[SevenNet-0 (machine-learned potential)] Ti4IrCo in P4/mmm: elastic stiffness constant C44 = 47.05 GPa, Poisson's ratio (Hill) = 0.388, longitudinal wave speed c_L in a polycrystal = 5.448 km s⁻¹, isotropic aggregate V_S = 2.327 km s⁻¹, Debye characteristic temperature from elastic data = 317.8 K
[PET-OMAD-S (machine-learned potential)] Ti5W4Ir in P4/mmm: elastic stiffness constant C44 = 46.14 GPa, Poisson's ratio (Hill) = 0.401, longitudinal wave speed c_L in a polycrystal = 4.380 km s⁻¹, isotropic aggregate V_S = 1.784 km s⁻¹, Debye characteristic temperature from elastic data = 242.4 K
[PET-OMat-S (machine-learned potential)] ZrIr2Co in P4/mmm: elastic stiffness constant C44 = 169.1 GPa, Poisson's ratio (Hill) = 0.261, longitudinal wave speed c_L in a polycrystal = 5.262 km s⁻¹, isotropic aggregate V_S = 2.992 km s⁻¹, Debye characteristic temperature from elastic data = 402.9 K
[PET-OMAD-S (machine-learned potential)] In2Ga2BSb5 in R3m: elastic stiffness constant C44 = 19.95 GPa, Poisson's ratio (Hill) = 0.306, estimated Vickers hardness (empirical correlation) = 3.302 GPa, longitudinal wave speed c_L in a polycrystal = 3.688 km s⁻¹, isotropic aggregate V_S = 1.951 km s⁻¹, Debye characteristic temperature from elastic data = 212.3 K